Simulation summary

Q: What does HSE06 give for Hf2In (P63/mmc)?
A: The Debye characteristic temperature from elastic data is 252.9 K.